DFT results

Cl substituting for Al at the coincidence interface of RuAl(110) with Ti-terminated TiN(111), most stable site, one solute atom per 1.64 nm², matched at 13:21 surface cells, rotated by 11.3°, TiN strained by 1.7% and -1.2% by r²SCAN (remark: an idealized interface, with no sites tried inside the TiN) => distance between the chlorine solute and its closest ruthenium neighbor 2.31 Å, distance between the chlorine solute and its closest titanium neighbor 2.38 Å, distance between the chlorine solute and its closest aluminum neighbor 2.89 Å, Bader charge of solute Cl -0.69 e, on-site moment of the Cl solute by Hirshfeld population analysis 0.00 μ_B, Voronoi polyhedral volume of the Cl solute atom 12.7 Å^3